DFT results

crystal & space group & case & method & mean outward NN displacement Δr around the defect [angstrom] & maximum host-atom displacement [angstrom] \\
\hline
Zn6S5Te & C2 & neutral S vacancy (site 3 of 3), 36-atom cell & r2SCAN meta-GGA & -0.011 & 0.605 \\
Sc$_5$Se$_4$S & I4/m, #87 & neutral Sc antisite on the Se site (Sc$_{\mathrm{Se}}$), simulation box of 30 atoms & r2SCAN meta-GGA & 0.002 & 0.450 \\
InAlPSb & P3m1 & neutral P-on-Sb antisite, 36-atom cell & r2SCAN meta-GGA & -0.198 & 0.224 \\
IrCo$_3$Ag$_3$Cu & P$\bar{4}$m2, #115 & neutral Ir antisite on the Cu site (Ir$_{\mathrm{Cu}}$), simulation box of 32 atoms & DFT (PBEsol) & 0.004 & 0.082 \\